r2SCAN+rVV10 + harmonic transition-state theory on rescaled rev-vdW-DF2 geometries and vibrations run on outward diffusion of O at the ferromagnetic Co(0001) surface, 2.1 O atoms/nm², from the most stable subsurface site within 2.15 Å of the surface to the most stable surface site finished: log10 of the rate constant in s⁻¹ (200 °C) = 10.8, log10 of the rate constant in s⁻¹ (300 °C) = 11.2, log10 of the rate constant in s⁻¹ (400 °C) = 11.4
transition-state theory on rev-vdW-DF2//r2SCAN+rVV10 run on amorphous Ta2O5 film surface with an areal OH density of 4.7/nm², reaction [C2H3O2]* + Ru(tmm)(CO)3 → [C2H3O2]Ru(tmm)(CO)2* + CO (Ru(tmm)(CO)3 = tricarbonyl(trimethylenemethane)ruthenium) at a full inhibitor layer of acetic acid (bound by AcOH + OH* → C2H3O2* + H2O; 3.9 per nm²), less one molecule per cell,, 1.27 nm² surface unit cell, gas-phase pressure of 10 Pa (remark: not checked against measurements; from a constrained structure, not a true saddle; one patch of a glass that a learned potential made; the slab has a lower form; with estimated vibrations) finished: Arrhenius activation energy of the reaction from the adsorbed state (250 °C) = 1.79 eV, log10 of the rate constant of the reaction from the adsorbed state in s⁻¹ (250 °C) = -4.5, log10 of the reverse rate constant in s⁻¹ (250 °C) = 9.2, log10 of the reaction probability per collision (250 °C) = -13.5
transition-state theory on rev-vdW-DF2//r2SCAN+rVV10 run on amorphous HfO2 film surface with an areal OH density of 6.7/nm², tetrakis(dimethylamido)hafnium adsorbed on a full inhibitor layer of ethanol (bound by EtOH + OH* → C2H5O* + H2O; 5.9 per nm²), less one molecule per cell,, 1.19 nm² surface unit cell, gas-phase pressure of 10 Pa (remark: not checked against measurements; one patch of a glass that a learned potential made; with estimated vibrations) finished: log10 of the equilibrium fractional coverage by the intact molecule, ignoring reactions (250 °C) = -9.4
LAK on r2SCAN geometries run on low-density non-crystalline InGaZnO4 (mass density 5.53 g/cm³), In atom (bonded to 6 O; 2.69 Å from the defect) at interstitial H (charge -1; as a hydroxyl; nearest metals In at 2.5 Å, In at 2.7 Å, Zn at 2.7 Å, In at 2.7 Å and In at 2.9 Å) (remark: such values missed their lab check, which had only other elements; a learned potential made the glass; metals trap two of the electrons, and in HSE06 such forms are almost never as stable as charge +1; includes a lasting rearrangement of the glass) finished: quadrupole coupling C_Q of ¹¹⁵In = 148 MHz
r2SCAN run on Σ7 (111) twist grain boundary in fluorite NiSi2 finished: shortest Ni-Ni distance = 3.61 Å, shortest Ni-Si distance = 2.19 Å, shortest Si-Si distance = 2.33 Å
HSE06 (partly with r2SCAN force constants) + T-matrix and Boltzmann transport run on c-BP, In_B center, charge q = 0, n_def = 1×10²⁰ cm⁻³ (remark: the same calculation in r2SCAN missed its lab check; from a small supercell, whose images affect the defect strongly) finished: lattice thermal conductivity at 300 K (with only the defect's mass change) = 151 W/(m K), lattice thermal conductivity at 300 K (with only the defect's force-constant change) = 258 W/(m K)
HSE06-D3(BJ)//r2SCAN+rVV10 run on Si0.5Ge0.5(100) (2×1) reconstruction with one F on each atom of the dimers, etch step F2(g) → F (on its neighbour Si and a further Si) + F (on its neighbour Si), with the surface's Si-Si parted (the first reaction of F2 near the Ge-Si dimer bond of (*Si)2(*SiF)GeF), Ge site, starting bonds (Å): F 1.74, Si 2.40, Si 2.41, Si 2.46, cell 1.22 nm² (remark: r2SCAN+rVV10 missed its lab check on barriers; another bond may react more easily; one random arrangement of the alloy; the saddle may be that of another motion) finished: activation barrier (from the adsorbed state) = 0.08 eV, transition-state energy (relative to the separated reactants) = 0.06 eV, reverse barrier = 6.08 eV, overall barrier (largest rise from any state to a later one) = 0.08 eV
scalar-relativistic ωB97M-V run on neutral Mn atom interacting with a neutral Xe atom in vacuum, zero of energy at infinitely separated atoms, lowest electronic state obtained (remark: not checked against measurements) finished: interaction energy (1.3 Å apart) = 52.25 eV, interaction energy (1.4 Å apart) = 35.84 eV, interaction energy (1.5 Å apart) = 24.84 eV, interaction energy (1.6 Å apart) = 17.45 eV, interaction energy (1.8 Å apart) = 9.040 eV, interaction energy (2 Å apart) = 4.741 eV
PBE0-D3(BJ)/SMD//B3LYP-D4 run on Si-N bond-breaking reaction in wet etching of silicon nitride by aqueous HF plus H3O⁺ (cluster model Si(OH)2F-NHSiH3), microsolvated by 3 additional H2O, c(preassociated etchant) = 1 mol/L, associative path (remark: this method missed its lab check; ωB97M-V's Si-N barriers are far below those from measured etch rates) finished: Gibbs energy barrier at 25 °C (largest rise from the reactants or any minimum reached first) = 41.4 kJ/mol, log10 of the Eyring rate per bond in s⁻¹ (25 °C, 1 mol/L of preassociated etchant) = 5.5
transition-state theory on r2SCAN+rVV10 run on amorphous Si3N4 with 4.3 NH2 and 4.3 NH per nm², tetrakis(dimethylamido)hafnium adsorbed on a full inhibitor layer of acetylacetone (enol) (bound by Hacac + NH2* → C5H7O2* + NH3; 3.4 per nm²), 1.16 nm² cell, gas at 10 Pa (remark: not checked against measurements; one patch of a glass that a learned potential made; the slab has a lower form; with estimated vibrations) finished: log10 of the equilibrium fractional coverage by the intact molecule, ignoring reactions (250 °C) = -10.1
r2SCAN+rVV10 run on slab model of the monoclinic ZrO2 (001) surface (P21/c, free-standing, 6 cation layers), each face with 1 O exchanged for NH per 27 Å² (remark: not checked against measurements) finished: change from the bulk in the spacing between cation layers 1 and 2 (counted from the surface, mean of both faces) = 0.9 %, change from the bulk in the spacing between cation layers 2 and 3 (counted from the surface, mean of both faces) = 1.4 %, change from the bulk in the spacing between cation layers 3 and 4 (counted from the surface, mean of both faces) = 1.2 %
PBEsol run on Al5Mo (R-3c), interstitial N (remark: not checked against measurements) finished: formation energy relative to that of N's most stable site (extreme Al-rich limit, where a native defect costs no energy) = 0.00 eV, formation energy relative to that of N's most stable site (extreme Mo-rich limit, where a native defect costs no energy) = 0.00 eV, formation energy relative to that of N's most stable site (chemical potentials midway between their two extremes) = 0.00 eV
r2SCAN on r2SCAN+rVV10 geometries run on hydrogenated amorphous silicon carbide (SiC:H) with 42% H (modelled as Si40C44H60), reaction Si-H + HCl → Si-Cl + H2 of one molecule with one Si-H bond, at one 1.51 Å bond picked as typical, with the attacked Si bonded to 1 H and 3 C, and the leaving H to 1 Si (remark: the same calculation in r2SCAN+rVV10 missed its lab check on reaction energies; the glass is a bond-switching model) finished: reaction energy (from the free gas and the empty glass, with the by-product removed to the gas, negative if favourable) = -0.02 eV
ωB97M-V/C-PCM//B3LYP-D4 run on aqueous cleavage of the Si-O bond of Si(CH3)2-O in the ring Si(CH3)2O(SiH2O)2 (a cluster model of a low-k organosilicate) by HF, 3 additional explicit water molecules, 1 M etchant, associative mechanism (remark: this method missed its lab check; the change with temperature is unreliable) finished: log10 of the Eyring rate per bond in s⁻¹ (80 °C, 1 mol/L of etchant) = -3.9
RPBE//rev-vdW-DF2 run on reaction Hf(HN(CH3)2)(N(CH3)2)N* → Hf(N(CH3)2)N* + HN(CH3)2* on Hf/N-terminated HfN(100) (remark: this method puts whole depositions too far uphill; the program warned about an electronic state) finished: reaction energy (each species adsorbed separately) = 0.58 eV
PBEsol run on interstitial B at the (101)[010] symmetric tilt grain boundary in θ-CuAl2, areal solute density 1/0.92 nm⁻² (remark: not checked against measurements; a lower structure of the clean boundary exists) finished: segregation energy from an interstitial site in bulk CuAl2 (negative if bound) (most stable site) = -0.39 eV
r2SCAN ΔSCF on r2SCAN+rVV10 geometries run on uncovered (111) face of CoSi2 with a terminal silicon–cobalt–silicon trilayer, N atom (bonded to H and 2 C, and to Si of the surface) of intact adsorbed HNEt2, adsorbed at an areal density of 0.91/nm² (remark: not checked against measurements) finished: core-level N 1s binding-energy shift (relative to N bonded to H and 2 C in gaseous HNEt2, after adding the adsorbate-free surface's work function) = 1.31 eV, initial-state part of the N 1s shift (relative to N bonded to H and 2 C in gaseous HNEt2, after adding the adsorbate-free surface's work function) = 4.05 eV, final-state (screening) part of the N 1s shift (relative to N bonded to H and 2 C in gaseous HNEt2, after adding the adsorbate-free surface's work function) = -2.74 eV
LAK + Boltzmann transport with a constant mean free path run on trigonal IrGe4 (iridium germanide) (P3_121), r2SCAN-optimized geometry (remark: not checked against measurements) finished: transverse orbital magnetoresistance Δρ/ρ (averaged over three axes, with field times mean free path at 100 T nm) = 2.5 %, transverse orbital magnetoresistance Δρ/ρ (averaged over three axes, with field times mean free path at 1000 T nm) = 110 %, longitudinal orbital magnetoresistance Δρ/ρ (averaged over three axes, with field times mean free path at 100 T nm) = 1.3 %, longitudinal orbital magnetoresistance Δρ/ρ (averaged over three axes, with field times mean free path at 1000 T nm) = 40 %
ωB97M-V/SMD//B3LYP-D4 with 12 explicit outer waters plus a DLPNO-CCSD(T) correction found without them run on the aqueous equilibrium [MoO3(OH)]⁻ + C2H5NO2 ⇌ [MoO3(C2H4NO2)(H2O)]⁻, ligand, in any protonation state: glycinate (remark: not checked against measurements, and ωB97M-V/SMD's mean absolute error on binding constants is 1.8 log units) finished: log10 of the equilibrium constant at 25 °C = 2.7
ωB97M-V//ωB97X-D3(BJ) run on neutral H loss channel in DEA to gaseous HCOCl leaving ClCO⁻ as a loosely bound complex (remark: not checked against measurements) finished: thermochemical threshold energy at 0 K = 0.42 eV
rev-vdW-DF2 run on the reaction Mo(NH2)F6* → MoF6* + NH2* on Mo/N-terminated β-Mo2N(001) (remark: this method puts whole depositions too far uphill) finished: reaction energy (each species adsorbed separately) = -0.49 eV
RPBE//r2SCAN+rVV10 run on MgF2 (110), ligand transfer F* + Si(CH3)4 → CH3* + SiF(CH3)3, which hands CH3 to a top Mg atom (originally bonded to 5 F), 1.58 nm² surface cell (remark: not checked against measurements) finished: adsorption energy before reaction (negative if bound) = 0.13 eV, reaction energy (from the separated reactants to the adsorbed products, before desorption) = 2.02 eV
transition-state theory on r2SCAN+rVV10 run on bare W(110), reaction MoOCl4 → MoOCl3* + Cl* at a full inhibitor layer of butanethiol (bound by BuSH → C4H9* + S* + ½ H2; 2.7 per nm²), less one molecule per cell,, 1.48 nm² cell, gas at 10 Pa (remark: not checked against measurements; with estimated vibrations) finished: Arrhenius activation energy of the reaction from the adsorbed state (400 °C) = 0.15 eV, log10 of the prefactor of the reaction from the adsorbed state in s⁻¹ (400 °C) = 13.2, log10 of the rate constant of the reaction from the adsorbed state in s⁻¹ (400 °C) = 12.1, log10 of the forward rate per site in s⁻¹, ignoring the reverse reaction (400 °C) = 4.1
CCSD(T)//PBE0-D3(BJ) run on gas-phase reaction [AlH2(OiPr)]2 → 2 AlH2(OiPr) (remark: not checked against measurements) finished: dissociation enthalpy at 298 K = 255.0 kJ/mol
r2SCAN run on Si substituting for Mo at the Σ3 (111)[1-10] symmetric tilt grain boundary in bcc Mo, 0.17 nm² of boundary per Si atom, tensile test along the boundary normal at T = 0 K, in-plane lattice constants held fixed, 30-site bicrystal, shortest in-plane dimension 4.5 Å, boundary separation 14 Å (remark: not checked against measurements; usually a few % past an instability) finished: ideal tensile strength (the highest normal stress) = 28.7 GPa
LAK on r2SCAN geometries run on F-substituted SnO2 (P42/mnm, 1.04% of the O sublattice, dopant concentration 5.7×10²⁰ cm⁻³), periodic charge-neutral doping, pristine r2SCAN lattice constants, SOC not included (remark: not checked against measurements) finished: number of free electrons per dopant = 1
HISS run on a Si dangling bond (backed by three C) near the interface of SiO2 on 4H-SiC(1-100), 0.3 Å into the 4H-SiC from interface 1, Fermi level at the VBM of 4H-SiC, against H2 molecules (remark: one site in one model; not checked against measurements) finished: formation energy from the H-passivated site (charge +1) = -0.19 eV, formation energy from the H-passivated site (charge 0) = 1.67 eV, formation energy from the H-passivated site (charge -1) = 5.11 eV
r2SCAN run on Σ75 (7-51)[11-2] symmetric tilt grain boundary in diamond-cubic C finished: shortest C-C distance = 1.48 Å
PBEsol run on wurtzite Al0.67Sc0.33N containing 8.33 at.% boron relative to total cations, (0001) epitaxial film, -3% biaxial strain, alloy modeled by one Al28Sc16B4N48 SQS (remark: not checked against measurements) finished: lattice constant a = 3.154 Å, lattice constant c = 5.085 Å
LC-ωPBE-D3(BJ)/SMD//B3LYP-D4 run on the aqueous oxidation of the Si-Sn bond of SiH3-SnH3 (a cluster model of SiGeSn) by peracetic acid, 3 further explicit waters, etchant at 1 mol/L, one-step oxidation (remark: this method missed its lab check; the change with temperature is unreliable) finished: log10 of the Eyring rate per bond in s⁻¹ (80 °C, 1 mol/L of etchant) = -6.7
r2SCAN+rVV10 run on F-covered Si(100) at 1.7 F atoms/nm², starting from the clean p(2×2) buckled-dimer surface, 1.18 nm² surface cell (remark: from a provisional projection) finished: mean ICOHP of the intact back bonds to Si before the modification (surface Si bonded to 1 F of the added atoms) = -5.59 eV, mean ICOHP of the intact back bonds to Si after the modification (surface Si bonded to 1 F of the added atoms) = -5.47 eV
r2SCAN+rVV10 run on HfF4 adsorbed on TiN(111), with a full layer of O in the places of the next N, and H on one O in three, coverage 1.08 per nm², intact (remark: an idealized termination) finished: deformation energy of the surface = 0.40 eV, deformation energy of the adsorbate = 0.78 eV, interaction energy of the deformed adsorbate and surface = -3.06 eV, nonlocal dispersion term of the adsorption energy = -0.34 eV, zero-point energy change on adsorption = 0.03 eV, highest harmonic wavenumber of the adsorbate = 664 cm-1